DFT results

SCAN run on Al2Ti (space group I4_1/amd), Bi-on-Ti substitution (Bi_Ti), sublattice concentration 1/8 (remark: doubtful: it includes the strain energy of another functional's geometry) finished: substitutional energy = 3.57 eV
PBEsol+DMFT run on Co3Si (space group P6_3/mmc), Li-on-Si substitution (Li_Si), 25% Li doping finished: maximum long-time d-shell magnetic moment in the paramagnetic phase = 0.653 Bohr magnetons, max. instantaneous d moment = 1.536 Bohr magnetons
HSE06 run on La3NiPt3 (space group Imm2) finished: density of states within about 0.2 eV of the Fermi energy = 0.580 states/eV per atom
HSE06 run on ordered GeSe0.5Te0.5 (space group Pmc2_1), 2D sheet, 2 layers thick (remark: doubtful: the cells may differ in a second way, such as a distortion that only some of them made, so their differences needn't come from the stated change) finished: electron affinity χ = 3.44 eV
r2SCAN+rVV10 run on PtSe4Sn (space group P-3m1), neutral Sn vacancy defect (Vac_Sn), 24 atoms per supercell finished: density of states within about 0.4 eV of the Fermi energy = 0.260 states/eV per atom
optB88-vdW run on InSe3 (space group P1) (remark: doubtful: it includes the strain energy of another functional's geometry) finished: formation energy from the elements = -0.24 eV/atom
r2SCAN run on MnIr2Co (space group P4/mmm), Cr substituting for Mn, 1 in 8 (remark: doubtful: the cells may be in different spin or electronic states, so their differences needn't come from the stated change) finished: unit-cell edge length a = 3.828 Å, lattice constant c = 3.581 Å, mean dopant-site bond length (CN = 12) = 2.630 Å, relative variation of the volume per atom = -1.373 %
r2SCAN run on Ge7SbSi16 (space group C2/m), dopants close together finished: shortest Sb···Sb pair distance d_min = 2.764 Å
r2SCAN+D3(BJ)-ATM run on Ge2Nb5Sn (space group Fmmm), neutral Sn self-interstitial (Sn_i), 32-atom supercell, elemental reference states finished: formation energy = 5.31 eV
r2SCAN+rVV10 run on AsIn5P2Sb2 (space group I-4m2), Sn-on-In substitution (Sn_In) (next to 2 P and 2 Sb), sublattice concentration 1/25 (remark: doubtful: the k-mesh, or the interpolation on it, may be too coarse) finished: substitutional energy = 0.89 eV
r2SCAN+D3(BJ)-ATM run on HfS3SnTe (space group Cm) finished: density of states within about 0.4 eV of the Fermi energy = 0.075 states/eV per atom
r2SCAN run on LaMg2Pd2 (space group I4/mmm), (100) facet, film thickness 6.2 Å (remark: doubtful) finished: density of states within about 0.2 eV of the Fermi energy = 0.336 states/eV per atom